DFT results

* rhombohedral AsHSr [R3m, rhombohedral], neutral H vacancy, periodic cell with 48 atoms: r2SCAN+D3(BJ)-ATM (remark: doubtful) total spin moment per cell 0.500 μB, maximum spin magnetic moment on a single atom 0.266 μB
* orthorhombic AsBeGeP [I2₁2₁2₁, orthorhombic], neutral Be on the As site, periodic cell with 64 atoms: SOGGA total spin moment per cell 1 μB, maximum spin magnetic moment on a single atom 0.140 μB
* cubic pyrochlore calcium pyroniobate, Ru-on-Ca substitution, site fraction 1/8: DFT-r2SCAN total spin moment per cell 4 μB, maximum spin magnetic moment on a single atom 2.519 μB
* monoclinic ordered MoS₁.₂₅Te₀.₇₅ [Pm, monoclinic], neutral Mo on the Te site (site 1 of 3), periodic cell with 24 atoms: DFT (LDA) total spin moment per cell 2 μB, maximum spin magnetic moment on a single atom 1.866 μB
* monoclinic O₃SrV [P2₁/m, monoclinic], Bi-on-vanadium substitution, site fraction 1/6: DFT-r2SCAN total spin moment per cell 4 μB, maximum spin magnetic moment on a single atom 0.763 μB
* chalcopyrite silver indium ditelluride, Re-on-Ag substitution, site fraction 1/10: optB88-vdW (remark: doubtful) total spin moment per cell 0.248 μB, maximum spin magnetic moment on a single atom 0.122 μB
* triclinic ordered In₀.₅Ga₀.₅P [P1, triclinic], Ru-on-Ga substitution (site 1 of 2), site fraction 1/8: DFT-PBEsol (remark: doubtful) total spin moment per cell 0.484 μB, maximum spin magnetic moment on a single atom 0.174 μB
* Ga4Al3N7 [Cm], Mn substituting for Al (site 2 of 3), 16.7% Mn: DFT-PBEsol total spin moment per cell 4 μB, maximum spin magnetic moment on a single atom 3.117 μB
* rhombohedral calcium titanium trioxide [R3̄, rhombohedral], F-on-O substitution, site fraction 1/24: DFT-r2SCAN total spin moment per cell 1 μB, maximum spin magnetic moment on a single atom 0.500 μB
* monoclinic AsCsZn [C2/m, monoclinic], Si-on-As substitution, site fraction 1/12: DFT-r2SCAN (remark: doubtful) total spin moment per cell 0.333 μB, maximum spin magnetic moment on a single atom 0.040 μB
* CaMnC2O6 [R-3], Bi substituting for Mn, 1 in 4: LDA+U total spin moment per cell 16 μB, maximum spin magnetic moment on a single atom 4.685 μB
* H2MnPO5 [P-1]: DFT-r2SCAN total spin moment per cell 16 μB, maximum spin magnetic moment on a single atom 3.717 μB
* majindeite (Mg₂Mo₃O₈), Mn-on-Mo substitution, site fraction 1/6: EV93 (remark: doubtful: a label or description may not fit the structure that was computed) total spin moment per cell 1 μB, maximum spin magnetic moment on a single atom 1.880 μB
* wurtzite boron monophosphide, neutral B vacancy, periodic cell with 36 atoms: AM05 (remark: doubtful: the moment doesn't fit the electron count, so bands are partly filled on this k-mesh) total spin moment per cell 0.617 μB, maximum spin magnetic moment on a single atom 0.120 μB
* monoclinic H₃I₃N₂ [P2₁/m, monoclinic], neutral H vacancy (site 1 of 2), periodic cell with 32 atoms: EV93 total spin moment per cell 1 μB, maximum spin magnetic moment on a single atom 0.397 μB
* orthorhombic Al₂LaO₆Y [Imm2, orthorhombic], neutral Y vacancy, periodic cell with 40 atoms: DFT-r2SCAN total spin moment per cell 3 μB, maximum spin magnetic moment on a single atom 0.411 μB
* tetragonal Cl₄Cs₂I₂Mo [I4/mmm, tetragonal], neutral Cl vacancy, periodic cell with 36 atoms: LC-ωPBE total spin moment per cell 9 μB, maximum spin magnetic moment on a single atom 2.011 μB
* monoclinic AgCaF₄ [C2/c, monoclinic], neutral F interstitial, periodic cell with 24 atoms: DFT-r2SCAN total spin moment per cell 1 μB, maximum spin magnetic moment on a single atom 0.592 μB
* CsTlZn2Sb2 [P-3m1], neutral Zn-on-Sb antisite, 24-atom cell: WC (remark: doubtful: the moment doesn't fit the electron count, so bands are partly filled on this k-mesh) total spin moment per cell 0.842 μB, maximum spin magnetic moment on a single atom 0.065 μB
* triclinic Cl₇Mo₂O₂Tl [P1̄, triclinic], Sc-on-Mo substitution (5-fold site), site fraction 1/8: DFT-r2SCAN total spin moment per cell 5 μB, maximum spin magnetic moment on a single atom 0.821 μB
* inverse spinel copper(II) gallate [Imma, orthorhombic], Al-on-Ga substitution (4-fold site), site fraction 1/8: LDA+U total spin moment per cell 4 μB, maximum spin magnetic moment on a single atom 0.658 μB
* rhombohedral AgRh₂Sn₄ [R3̄m, rhombohedral], Fe-on-Rh substitution, site fraction 1/8: r2SCAN+rVV10 (remark: doubtful) total spin moment per cell 2.005 μB
* monoclinic ordered In₀.₃₇₅Ga₀.₁₂₅Al₀.₅N [Pm, monoclinic], neutral Al vacancy (site 3 of 4), periodic cell with 32 atoms: DFT-r2SCAN total spin moment per cell 3 μB, maximum spin magnetic moment on a single atom 0.560 μB
* tetragonal silver gallium ditelluride [I4̄2d, tetragonal], Zr-on-Ag substitution, site fraction 1/8: DFT-HSE06 (remark: doubtful) total spin moment per cell 1 μB